| Formula | System | Method | Remark | Result |
|---|---|---|---|---|
| La doping on the Al site in an amorphous Al2O3 capacitor stack with Ru(0001) electrodes on both sides | at interface 1, 2.8 Å away from the last atomic plane of the electrode, bonded to 3×O and 2×Ru, 10.5×10¹³ cm⁻² | HSE06 hybrid DFT | one site in one model; the defect moves or rebonds away from this site; includes another atom's leaving its site; run without spin | number of electrons transferred from the defect to the electrode (Bader) 0.08; Bader charge of the La atom 2.08 e |
| extra H atom at an interstitial site in a stack of monoclinic HfO2(001) between TiN(111) electrodes | 0.9 Å from the outermost atomic plane of the electrode at interface 1, 6.3×10¹³ cm⁻² | LAK | one site in one model | number of electrons transferred from the defect to the electrode (Bader) -0.56; Bader charge of the H atom -0.74 e |
| substitutional Ti_Si in the a-SiO2-based stack between Mo(110) electrodes, O excess 1.8 nm⁻² | site 2.5 Å from the electrode's outer plane (interface 1), 4 O neighbours, 8.9×10¹³ /cm² | LAK | one site in one model; includes another atom's leaving its site | number of electrons transferred from the defect to the electrode (Bader) -0.49; Bader charge of the Ti atom 1.80 e |
| La_Si in the TaN(001)/a-SiO2/TaN(001) stack with 4.0 excess O per nm² | 4-fold O-coordinated site in a-SiO2, 3.7 Å from the electrode's outermost plane at interface 1, 8.0×10¹³ cm⁻² | r2SCAN meta-GGA | one site in one model; includes another atom's leaving its site | number of electrons transferred from the defect to the electrode (Bader) -0.37; shortest interatomic distance from the La atom to a bonded neighbor, O 2.22 Å; Bader charge of the La atom 2.26 e |